{"formula": "NaY5W12O32", "sg": "P2/m", "case": "(10-2) surface", "xc": "r²SCAN", "remark": "may be polar", "surface energy per unit area [J/m^2]": 1.1}